{"compound": "Pt2Rh7Y3", "space_group": "No. 166", "method": "r2SCAN", "field gradient Vzz (Pt) [×10²¹ V/m²]": -8.60, "field gradient's asymmetry (Pt)": 0.00}
{"compound": "CaY2P", "space_group": "R-3m", "method": "r2SCAN+rVV10", "field gradient Vzz (Ca) [×10²¹ V/m²]": -1.33, "quadrupole coupling size (Ca) [MHz]": 1.31, "highest NQR line (Ca) [MHz]": 0.281, "field gradient Vzz (Y) [×10²¹ V/m²]": 0.13, "field gradient Vzz (P) [×10²¹ V/m²]": 1.19}